First-principles data

formula; system; functional; remark; result
gas-phase reaction TiH(OEt)3 → Ti(OEt)2 + EtOH; -; ωB97M-V//PBE0-D3(BJ); "not checked against measurements; the saddle lies below the separated products; the program warned about an electronic state; the products need a change of spin"; "single-step enthalpy barrier at 298 K 230.0 kJ/mol; ΔG^‡ for one step at 298 K, 1 bar 228 kJ/mol; ΔG^‡ for one step at 500 K, 1 bar 227 kJ/mol; ΔG^‡ for one step at 700 K, 1 bar 226 kJ/mol"
H adsorbed on the Al-terminated (110) surface of θ-CuAl₂ (one atom per cell); cut with its top layer 1.35 Å above the next (Al) layer, termination variant 1, 163 Å² surface cell; PBEsol + Boltzmann transport; the same calculation in r2SCAN missed its lab check on pure metals; "non-specularity 1 − p of electron scattering (0 if specular) 0.427; resistivity size-effect coefficient per surface, Δρ × t, thick-film limit, average over current directions 5.34 μΩ cm nm; (ρ − ρ_bulk)·d per surface of a thick film, current parallel to [001] 4.42 μΩ cm nm; (ρ − ρ_bulk)·d per surface of a thick film, current parallel to [11̄0] 6.27 μΩ cm nm; diffuse scattering cross section per defect 8.3 Å²; defect-induced increase in the resistivity-thickness product, scaled to a defect density of 1 nm⁻² 1.04 μΩ cm nm"